Formula  Space group  System  Method  Remark  Result
the aqueous cleavage of the Ge-O bond of GeF3-OSi(OH)3 (a cluster model of a silicate of Ge) by HF  -  3 further explicit waters, etchant at 1 mol/L, associative path  r²SCAN-D4/SMD//B3LYP-D4  this method missed its lab check  ΔG‡(25 °C, largest rise from reactants or any earlier minimum) 44.1 kJ mol⁻¹; log10(k_Eyring/s⁻¹) per bond at 25 °C with 1 mol/L etchant 5.1
α-Al₂O₃  -  Coᵢ, charge 0, spin 1/2, about C1 symmetry, nucleus: O with 4 Al at 1.82 to 2.22 Å and 1 Co at 1.97 Å, 1.97 Å from the atom with the most spin  PBEsol on HSE06 geometries  this charge is never the stable one  isotropic hyperfine parameter a for ¹⁷O -9.21 MHz; ¹⁷O anisotropic HFCC A_aniso (A∥ = A_iso + 2A_aniso) -5.44 MHz; eQV_zz/h at the ¹⁷O nucleus 1.10 MHz; Voronoi atomic spin population ρ 0.024 electrons
Mg substituting for Ni at the (011) twin boundary in MnP-type NiSi  -  1.51 solute atoms per nm²  PBEsol + Landauer transport  the same calculation in r2SCAN missed its lab check on pure metals' clean boundaries; may not be converged  increase in resistance-area product over the clean boundary -0.070 fΩ m²; RA product 1.71 fΩ m²; mean electron reflection probability 49.4 %; area-normalized Landauer conductance 0.2886 ×10¹⁵ S/m²
cubic Sc2O3  Ia-3  Zr migration by the vacancy mechanism, path: the lowest for long-range travel, on Sc's site, paired with a vacancy of Sc, charge -2  PBEsol  a rival form or path lies close; not checked against measurements  lowest principal value of the migration dipole tensor, P_saddle − ⟨P_ground⟩ with the ground state averaged over its orientations (positive when it dilates the lattice) -17.8 eV; intermediate principal value of the saddle-point elastic dipole tensor relative to the orientation-averaged ground state (positive = expansive) -1.8 eV; maximum eigenvalue of the elastic dipole difference P_saddle − ⟨Pgs⟩, with ⟨ ⟩ the average over orientations (positive = expansive) 3.6 eV
bare (100)-oriented TiN surface  -  one impact of a neutral 15 eV Ar atom, 0° incidence (along the surface normal), flight line 1.08 Å from N at the top and 1.12 Å from Ti 0.2 Å beneath the top, slab temperature 0 K, depth = distance below the highest host atom, negative if above  r²SCAN molecular dynamics  one trajectory, not a mean  lattice kinetic energy of the slab at time 1.3 fs 0.00 eV; lattice kinetic energy of the slab at time 8.9 fs 0.00 eV; lattice kinetic energy of the slab at time 16.6 fs 0.00 eV; lattice kinetic energy of the slab at time 24.4 fs 0.06 eV; lattice kinetic energy of the slab at time 33.3 fs 1.26 eV; lattice kinetic energy of the slab at time 38 fs 3.00 eV
sublimation Zn2(C6H14O2PSe2)4(s) → Zn2(C6H14O2PSe2)4(g) (C6H14O2PSe2 has SMILES CC(C)OP(=[Se])([Se-])OC(C)C)  -  molecular solid crystallizing in C2/c, primitive cell containing 2 formula units  PBE0-D4//rev-vdW-DF2  the same calculation in rev-vdW-DF2 missed its lab check on differences between like compounds  sublimation energy excluding zero-point and thermal contributions 209.5 kJ mol⁻¹; Δ_subH at 298 K (approximated by static Δ_subE − 2RT) 204.5 kJ mol⁻¹; D4 vdW part of the vibrationless sublimation energy 232.7 kJ mol⁻¹
gas-phase dissociative ionization e⁻ + ZnHPh → ZnPh⁺ + H + 2 e⁻  -  -  CCSD(T)//ωB97X-D3(BJ)  not checked against measurements  thermochemical threshold Eth(0 K) 10.51 eV
HCOOH* → COOH* + H* on Ru(101̄5) with 1.2 2,3-dimethylbutadiene molecules per nm² preadsorbed  -  1.69 nm² cell, dmbd: 2,3-dimethylbutadiene  rev-vdW-DF2  this method missed its lab check on clean surfaces' barriers; the clean surface was searched harder than the layer; the clean surface's cell may differ in width; the clean surface's value is doubtful  transition-state energy relative to that on the clean surface, both referenced to the gas phase 0.26 eV